Calculated properties

1. β-silicon nitride, C_Si-C_Si, charge -2, Cs symmetry, atom: one of the defect's two C, with 3 N and 1 C as neighbours: r2SCAN (remark: further local modes may be missing) maximum eigenvalue of the atom's 3×3 on-site Hessian block (all other atoms frozen) 43.3 eV/Å², second-largest eigenvalue of the single-atom Hessian (all other atoms frozen) 32.8 eV/Å², lowest eigenvalue of the single-atom Hessian (all other atoms frozen) 27.3 eV/Å²